Formula	Case	Method	Remark	ΔE$_{stack}$ w.r.t. AbbA BccB [meV per unit cell]	d$_{int}$ (distance between the layers' facing atomic planes) [angstrom]	Electrostatic potential jump from the vacuum below to the vacuum above [mV]
parallel bilayer of InSe with its upper layer shifted 5/12 of the cell's long diagonal from AbbA AbbA stacking	at +2% biaxial strain, sites lettered from the bottom, anions in capitals, AbbA BccB is at 1/3	r2SCAN+rVV10	not checked against measurements	12.52	3.162	6.9